{"formula": "a-SiO2 with a surface OH coverage of 4.1 per nm²", "case": "reaction O-H* + Ru(EtCp)2 → O-Ru(EtCp)* + EtCpH (Ru(EtCp)2 = bis(ethylcyclopentadienyl)ruthenium) at a full inhibitor layer of pivalic acid (bound by tBuCOOH + OH* → C5H9O2* + H2O; 2.8 per nm²), 10 Pa gas pressure, 1.45 nm² cell", "xc": "transition-state theory on HSE06-D3(BJ)//r2SCAN+rVV10", "remark": "not checked against measurements; one patch of a glass that a learned potential made; the slab has a lower form; with estimated vibrations", "log10 of the site-normalized net reaction rate in s⁻¹ at 150 °C, with competing channels neglected": -38.8, "log10 of the site-normalized net reaction rate in s⁻¹ at 250 °C, with competing channels neglected": -32.0, "log10 of the site-normalized net reaction rate in s⁻¹ at 350 °C, with competing channels neglected": -27.4}
{"formula": "a-Si3N4 with 4.3 NH2/nm² and 4.3 NH/nm²", "case": "reaction N-H* + SiMe2Cl2 → N-SiMe2Cl* + HCl (SiMe2Cl2 = dichlorodimethylsilane), 10 Pa gas pressure, 1.16 nm² cell", "xc": "transition-state theory on ωB97M-V//r2SCAN+rVV10", "remark": "r2SCAN+rVV10 missed its lab check on sticking probabilities; its edge-sharing tetrahedra may be unusually reactive; one patch of a glass that a learned potential made; other bonds change too; the adsorbed by-product has given its proton to another atom; the slab has a lower form", "log10 of the site-normalized net reaction rate in s⁻¹ at 150 °C, with competing channels neglected": -1.4, "log10 of the site-normalized net reaction rate in s⁻¹ at 250 °C, with competing channels neglected": -1.3, "log10 of the site-normalized net reaction rate in s⁻¹ at 350 °C, with competing channels neglected": -1.2, "log10 of the site-normalized net reaction rate in s⁻¹ at 450 °C, with competing channels neglected": -1.1}